DFT results

RPBE on rescaled r²SCAN geometries run on iridium in Fm-3m, no. 225, (111) cleavage through a layer of substitutional Ga on Ir sites, Ga areal density 3.91 nm⁻², i.e. 1 per 4 in-plane primitive cells, uncharged cell, interlayer spacing 2.22 Å at the cut (remark: not checked against measurements) finished: change in unrelaxed cleavage energy per Ga atom with respect to the pristine crystal = -0.44 eV, critical stress σc for rigid cleavage, estimated at the r²SCAN peak-stress opening = 34.0 GPa, relative change in peak traction compared with the pure crystal, estimated at the r2SCAN peak opening = -8.9 %
RPBE on rescaled r²SCAN geometries run on cobalt disilicide in Fm-3m, no. 225, (111) cleavage through a layer of substitutional Ga on Si sites, fluorite (C1) structure, 2.05 Ga atoms/nm², i.e. 1 per 4 primitive cells of the cleavage plane, no net charge in the cell, fracture between atomic planes separated by 1.53 Å, both surfaces terminated by Si (remark: not checked against measurements) finished: change in unrelaxed cleavage energy per Ga atom with respect to the pristine crystal = -0.44 eV, critical stress σc for rigid cleavage, estimated at the r²SCAN peak-stress opening = 23.4 GPa, relative change in peak traction compared with the pure crystal, estimated at the r2SCAN peak opening = -7.0 %